Task: estimate the r2SCAN+rVV10 result for In<sub>6</sub>Ga<sub>2</sub>SeS<sub>7</sub> (P1).
Answer: formation energy -0.69 eV/atom

Q: What does r2SCAN give for NiCd (P4/mmm)?
A: The bulk modulus is 131 GPa.

Task: estimate the r2SCAN+rVV10 result for MgAl<sub>2</sub> (P4/nmm).
Answer: volume 17.8 Å³/atom

Task: estimate the r2SCAN result for the RbBiSb (100) surface (C2/m).
Answer: surface energy 0.19 J/m2

Q: What does r2SCAN give for Cu<sub>2</sub>Al<sub>3</sub> (P-3m1)?
A: The bulk modulus is 118 GPa.

Q: What does HSE06, on the structure from r2SCAN, of the electrons alone, at long wavelengths give for NaAsP2O7 (P1)?
A: The birefringence in HSE06 is 0.091 and the refractive index in HSE06 is 1.697.

Task: estimate the phonons at Γ and the response to a field (r2SCAN+U) result for Cu4Pt3O8 (R-3m) (temperature: 600, bands: hse06, carriers: holes, doping: 19).
Answer: polar phonon's effective energy 7 meV

Task: estimate the r2SCAN result for the KCaAu<sub>10</sub> (010) surface (Pmmm).
Answer: surface energy 0.72 J/m2

Task: estimate the r2SCAN result for the (010) surface of γ-Y2Si2O7 (P21/c).
Answer: surface energy 1.18 J/m2

Task: estimate the r2SCAN result for TiW4 (R-3m).
Answer: volume 15.8 Å³/atom

Q: What does r2SCAN give for Na<sub>4</sub>MgAlAs<sub>3</sub> (P2<sub>1</sub>/c)?
A: The net magnetic moment is 0.00 μB/atom.

Task: estimate the r2SCAN result for the CoNi<sub>2</sub>Si<sub>6</sub> (10-11) surface (P-3m1) (without spin polarization).
Answer: surface energy 1.36 J/m2